- B$_{3}$P$_{2}$Sb in Imm2, $\mathrm{Ge_{B}}$ defect (next to 3 P and 1 Sb), 1 in every 27 substituted: DFT-PBEsol energy of substitution 2.0 eV
- Sn$_{2}$CuLa$_{8}$(010) slab in P$\bar{1}$, 19.3 Å thin film: DFT-HSE06 work function φ 3.2 eV
- rhombohedral Al$_{8}$Mn$_{5}$, $\mathrm{Sb_{Al}}$ defect (next to 7 Al and 5 Mn), 1 in every 16 substituted: DFT-HSE06 average DOS within approximately ±0.4 eV of the Fermi level 0.358 states/eV per atom, spin polarisation of the electronic states near the Fermi level -17.70 %, net spin magnetic moment per cell 32.8 μB, max. atomic spin moment m$_{s}$ 3.674 μB
- ordered Mg$_{0.4}$Cd$_{0.4}$Zn$_{0.2}$S(010) slab in Cm, 4.0 Å thin film: PBEsol+D3 ionization potential (IP) 6.2 eV
- CdHg3Se2S2 in Cmm2: r2SCAN+D4 (remark: doubtful: it includes the strain energy of another functional's geometry) energy of mixing ΔE$_{mix}$ (reference states: CdHg$_{3}$Se$_{4}$ and CdHg$_{3}$S$_{4}$, both in space group P$\bar{4}$3m) 5.234 meV/atom
- Cs2BaCd2O4 in C2/m, (010) surface, 4.0 Å film: DFT-HSE06 electron affinity χ 1.1 eV
- AgAuScY, (110) thin film, roughly 10 angstroms thick: DFT (LDA) work function φ 3.6 eV
- At2Br in C2, sheet, 3 layers: DFT (LDA) directional harmonic mean hole mass ⟨1/m$_{h}$*⟩⁻¹ 0.736 mₑ
- Hf4ZrC4N in R3m, Sn substituting for Zr, 1 in 4: DFT-r2SCAN average DOS within approximately ±0.4 eV of the Fermi level 0.147 states/eV per atom
- Al$_{4}$RhIr, (010) thin film, thickness ≈ 7 Å, indices referred to the ordered cell, Co substituted for the outermost Al: DFT-HSE06 magnetization M 0.7 μB/atom
- Mg$_{2}$C$_{3}$ (magnesium sesquicarbide) in Pnnm, $\mathrm{Cd_{Mg}}$ defect, 1 in every 16 substituted: r2SCAN-L calculated width of the largest electronic gap close to E$_{F}$ 1.728 eV, calculated HOMO-LUMO energy gap ΔE$_{HL}$ 1.728 eV
- VScB$_{4}$(11$\bar{2}$0) slab in P6/mmm, 9.1 Å thin film: DFT-HSE06 average DOS within approximately ±0.2 eV of the Fermi level 0.198 states/eV per atom
- MoTa$_{5}$N$_{6}$ in P$\bar{6}$: DFT-PBEsol B$_{0}$ 325 GPa
- KBiSTe in R3m, (11-20) surface, 6.4 Å film: DFT-HSE06 mean distance to the closest neighbouring atom 2.791 Å, film thickness t from the outermost nuclear positions 4.822 Å, closest atom–atom distance 2.428 Å
- AlNiPdRh(110) slab in F$\bar{4}$3m, 4.2 Å thin film: HSE12s calculated band gap E$_{g}$ 0.0 eV
- GeSe$_{2}$ (germanium diselenide) in I$\bar{4}$2d, $\mathrm{Mg_{Ge}}$ defect, 1 in every 16 substituted: DFT-PBEsol (remark: doubtful: the moment doesn't fit the electron count, so bands are partly filled on this k-mesh) net spin magnetic moment per cell 1.75 μB, max. atomic spin moment m$_{s}$ 0.116 μB
- Sn$_{4}$Cu$_{2}$Ni(010) slab in C2/m, 10.3 Å thin film: r2SCAN+rVV10 work function φ 4.6 eV
- Ge$_{4}$Se$_{7}$O in P1: DFT-HSE06 volume per atom 27 A^3/atom
- LaFeCoB2 in I-4m2, (100) surface, 7.3 Å film: vdW-DF-C09 work function φ 3.7 eV
- NiLaO$_{3}$ in R$\bar{3}$c, $\mathrm{Pb_{Ni}}$ defect, 1 in every 8 substituted: PBEsol+DMFT largest long-lived d-shell local moment in the paramagnetic state 1.058 μB, maximum equal-time d-shell moment 1.516 μB
- MoFe2B4 in Immm, (001) surface, 12.5 Å film: PET-OMat-S (machine-learned potential) E$_{surf}$ 2.4 J m-2
- L12 PdCu3 in Pm-3m, Cr substituting for Cu, 1 in 24: PBEsol+DMFT largest long-lived d-shell local moment in the paramagnetic state 4.207 μB, maximum equal-time d-shell moment 4.304 μB
- Sn$_{2}$Ni$_{4}$Lu$_{3}$La in Amm2: MS0 (remark: doubtful: it includes the strain energy of another functional's geometry) energy of mixing ΔE$_{mix}$ (reference states: La$_{2}$Ni$_{2}$Sn and Lu$_{2}$Ni$_{2}$Sn, both in space group P4/mbm) 19.13 meV/atom
- Ag$_{7}$Au$_{4}$Sb in C2/m, $\mathrm{N_{i}}^{0}$ defect, periodic cell with 36 atoms: DFT-r2SCAN average DOS within approximately ±0.4 eV of the Fermi level 0.251 states/eV per atom
- CoPtGeSi in Pmc21, Ga substituting for Co, 1 in 8: DFT-HSE06 average DOS within approximately ±0.4 eV of the Fermi level 0.186 states/eV per atom
- TaHf$_{4}$Se$_{10}$ in P$\bar{1}$, $\mathrm{La_{Hf}}$ defect (site 1 of 2), 1 in every 8 substituted: HSEsol average DOS within approximately ±0.4 eV of the Fermi level 0.178 states/eV per atom
- MgZrSe2 in P63/mmc, (11-20) surface, 9.3 Å film: HISS ionization potential (IP) 3.7 eV
- Al$_{4}$Ag$_{2}$Ni in I4mm: DFT-HSE06 average DOS within approximately ±0.2 eV of the Fermi level 0.367 states/eV per atom
- NiRuLaAs$_{2}$(100) slab in P4/nmm, 8.5 Å thin film: DFT-HSE06 work function φ 4.0 eV
- Ca$_{2}$SiO$_{4}$ (dicalcium silicate) in C2/c, (001) face, 8.9 Å thin film: DFT-PBEsol ionization potential (IP) 6.5 eV
- Cu4Ni in I4/m: DFT-r2SCAN B$_{0}$ 176 GPa
- Ag$_{6}$Pt$_{5}$(100) slab in C2/m, 9.1 Å thin film: DFT-HSE06 average DOS within approximately ±0.2 eV of the Fermi level 0.369 states/eV per atom